Compound & Space group & Case & Functional & Remark & Calculated direct band gap [eV] \\
\hline
C$_{3}$Si & P$\bar{4}$m2, no. 115 & -2% biaxial strain in the (001) plane & GW (G0W0 from PBE) & - & 2.817 \\
ordered Ba$_{0.5}$Ca$_{0.5}$F$_{2}$ & P4/mmm, no. 123 & +3% biaxial strain in the (001) plane, other dimensions held & TPSS & - & 6.942 \\
ScInAlN$_{3}$ & P3m1, no. 156 & - & DFT (LDA) & - & 2.146 \\
Zr$_{2}$HfO$_{6}$ & P$\bar{3}$m1, no. 164 & - & GW (G0W0 from PBE) & - & 5.055 \\
Cu$_{2}$InAlO$_{4}$ & C2/m, no. 12 & - & vdW-DF-cx & - & 1.182 \\
ordered In$_{0.5}$Ga$_{0.5}$Te & P$\bar{6}$m2, no. 187 & - & GW (G0W0 from PBE) & doubtful: the step to a band edge, which was taken from another method's bands, may not hold here & 0.787 \\
Sn$_{3}$STe$_{2}$ & P$\bar{3}$m1, no. 164 & - & PBE0 & doubtful: the step to a band edge, which was taken from another method's bands, may not hold here & 0.356 \\
Y3CCl5 & P-62m & - & DFT-r2SCAN & - & 1.332 \\